According to a mean-field microkinetic model on rev-vdW-DF2 (worse than guessing on published processes), thermal ALD of ruthenium films on Ru(10$\bar{1}$5) from RuO$_4$, with NH$_3$ as the second reactant (doses: 10 Pa for 2 s then 100 Pa for 10 s, with 5 s purges) (remark: this model missed its lab check; every site acts as a step edge in the model; self-limited growth) has a net Ru growth per cycle (200 °C) of 0.26 atoms/nm² and a net Ru growth per cycle (300 °C) of 3.8 atoms/nm².
At the a mean-field microkinetic model on optB88-vdW//rev-vdW-DF2 (worse than guessing on published processes) level, thermal ALD of RuSi on Ru/Si-terminated CsCl-type RuSi(110) from Ru(acac)2(CO)2, then SiH4, then H2 (doses: 10 Pa for 2 s then 100 Pa for 10 s then 100 Pa for 10 s, with 5 s purges, acac: acetylacetonate) (remark: this model missed its lab check; the model has no sink for the precursor's carbon, so any that stays limits growth; saturation is unsure, as dense layers rebuild the surface; no growth of RuSi, with solid SiO2 favoured; that may be false, as this functional puts deposition too far uphill) shows a net Ru growth per cycle (200 °C) of 0.00 atoms/nm², a net Si growth per cycle (200 °C) of 0.00 atoms/nm², a net Ru growth per cycle (300 °C) of 0.015 atoms/nm² and a net Si growth per cycle (300 °C) of 0.022 atoms/nm².